Calculated properties

Within HSE06-D3(BJ)//r2SCAN+rVV10, the reaction O-SiCl3* + H → O-SiCl2* + HCl (ligand's removal by a hydrogen atom; following O-H* + SiCl4 → O-SiCl3* + HCl; the grafted Si is bonded to one O of the surface) on silanol-terminated SiO$_2$(101) in the α-cristobalite structure, α$_{OH}$ = 4.9 OH/nm² (single silanols only) (1.63 nm² cell) (remark: not checked against measurements) is found to have an adsorption energy before reaction (negative if bound) of -0.05 eV, an overall reaction energy, from separated reactants to separated products of 0.31 eV, an energy of the adsorbed products relative to the separated reactants, before desorption of -0.02 eV and an energy of desorption of the gaseous product of 0.33 eV.
The reaction P(SiH3)3(g) + Cl* → P(SiH3)2* + SiH3Cl(g) (exchange with a surface group; the two bonds swap partners) at a surface Si atom on Cl-covered Si(110) (1.25 nm² cell) was studied in RPBE//r2SCAN+rVV10 (remark: not checked against measurements; includes the strain of a crowded layer), where its adsorption energy before reaction (negative if bound) equals 0.21 eV, its overall reaction energy, from separated reactants to separated products equals 1.18 eV, its energy of the adsorbed products relative to the separated reactants, before desorption equals 1.31 eV and its energy of desorption of the gaseous product equals -0.13 eV.
The reaction AsH3(g) → AsH2* + H* (dissociative adsorption) at neighbouring atoms of two dimers in one row (bare Ge and bare Ge) on clean Si(001)-(2×1) (2.36 nm² cell) was studied in rev-vdW-DF2//r2SCAN+rVV10 (remark: not checked against measurements), where its adsorption energy before reaction (negative if bound) equals -0.71 eV.